DFT results

Task: estimate the hybrid DFT (HSE06) result for a neutral O interstitial in La2AgSi3 (P-6m2) (24-atom cell, from the pure elements) (remark: doubtful: it includes the strain energy of another functional's geometry).
Answer: ΔEf -3.54 eV

Q: What does hybrid DFT (HSE06) give for IrNiRu2Cu2 (C2/m)?
A: The formation energy per atom is 0.22 eV atom⁻¹.

Q: What does DFT (PBEsol) give for the (100) facet of PdAu4In (C2/m) (d_slab = 8.7 Å) (remark: doubtful)?
A: The mean density of states in a window of roughly ±0.2 eV centred on EF is 0.497 states/eV per atom.

Q: What does PET-MAD-S 1.6 (machine-learned potential) give for Pt substituting for Ge in chalcopyrite ZnGeP2 (I-42d) (1 in 8)?
A: The ΔE_sub is 0.70 eV.

Task: estimate the HISS result for Ti substituting for Nb (site 3 of 5) in TaNb12Sb3 (Pmmm) (4.17% Ti).
Answer: mean density of states in a window of roughly ±0.4 eV centred on EF 0.521 states/eV per atom

Task: estimate the DFT (PBEsol) result for MgCdZn4O6 (Cmmm) (remark: doubtful: it relaxed to a cell whose proportions differ from the given one's by over 8%).
Answer: transverse wave speed cT in a polycrystalline solid 3.250 km s⁻¹ and elastic-constant Debye temperature TD 497.3 K

Q: What does r²SCAN+D3(BJ)-ATM give for PdSi7O16 (P1) (two solute atoms far from each other) (remark: doubtful: it includes the strain energy of another functional's geometry)?
A: The defect pairing energy (negative when pairing is favourable) is -0.299 eV.

Task: estimate the DFT (PBEsol) result for the point defect Se_{P} (9-fold site) in CaRu6P4 (P-6m2) (1 of 12 replaced).
Answer: mean density of states in a window of roughly ±0.4 eV centred on EF 0.545 states/eV per atom

Q: What does DFT (PBEsol) give for the point defect Ti_{Y} in A-type Y2O3 (1 of 18 replaced)?
A: The ΔE_sub is 2.78 eV.

Q: What does HLE17 give for the point defect Mg_{Pt}× (site 3 of 5) in Mg3ScPt12 (P4/mmm) (32-atom simulation cell)?
A: The mean density of states in a window of roughly ±0.4 eV centred on EF is 0.678 states/eV per atom.

Task: estimate the r²SCAN+rVV10 result for the point defect Ge_{Ni} in awaruite (Ni3Fe) (1 of 24 replaced).
Answer: mean density of states in a window of roughly ±0.4 eV centred on EF 0.669 states/eV per atom, spin polarization P close to the Fermi level -57.23 % and highest spin moment of any atom 3.202 μB

Task: estimate the DFT (r2SCAN) result for the (010) facet of Fe2P2O7 (C2/m) (d_slab = 8.0 Å).
Answer: electron affinity (EA) 3.57 eV

Q: What does r²SCAN-L give for the point defect H_{i}× in In7P5Sb2 (P1) (28-atom host supercell, chemical potentials taken from the elemental phases) (remark: doubtful: it includes the strain energy of another functional's geometry)?
A: The ΔEf is 1.44 eV.

Q: What does TPSS give for NbMoCr4 (F-43m)?
A: The mean density of states in a window of roughly ±0.4 eV centred on EF is 1.276 states/eV per atom.

Q: What does DFT (PBEsol) give for HfZr3Cr2Mn6 (R3m)?
A: The formation energy per atom is -0.21 eV atom⁻¹.

Q: What does DFT (r2SCAN) give for Sc10Sb5As3Se2 (Pm)?
A: The formation energy per atom is -1.41 eV atom⁻¹.

Q: What does hybrid DFT (HSE06) give for the (100) facet of HfNb2Mo8 (C2/m) (d_slab = 7.8 Å)?
A: The vacuum work function is 3.90 eV.

Task: estimate the r²SCAN+SOC result for the (010) facet of Ga2AlB2As5 (Cm) (d_slab = 7.4 Å).
Answer: computed min. direct gap 1.116 eV

Q: What does DFT (r2SCAN) give for the point defect Sc_{Zn}× in Sc2RhZn (Fm-3m) (32-atom simulation cell)?
A: The mean outward NN displacement Δr around the defect is 0.091 Å and the maximum atomic displacement in the host lattice is 0.091 Å.

Task: estimate the DFT (r2SCAN) result for Ba4SrPbCa2Se6S2 (P1).
Answer: ΔH_mix relative to Ba2SrCaSe3S (P1) and Ba2PbCaSe3S (P1) 0.496 meV/atom

Q: What does r²SCAN+rVV10 give for the point defect Mn_{Cd} in cinnabar-phase CdTe (1 of 12 replaced)?
A: The cell spin magnetic moment is 5 μB and the highest spin moment of any atom is 4.529 μB.

Q: What does OFR2 give for AuSnAs (C2) (remark: doubtful: the gap is so narrow that the bands may be crossed or inverted)?
A: The computed energy band gap is 0.04 eV.

Task: estimate the DFT (PBEsol) result for Ti2Co3Ge (P63/mmc).
Answer: formation energy per atom -0.53 eV atom⁻¹

Task: estimate the rVV10 result for the point defect Rh_{Te} in InSiTe3 (P-31m) (1 of 18 replaced).
Answer: cell spin magnetic moment 0.920 μB and highest spin moment of any atom 0.361 μB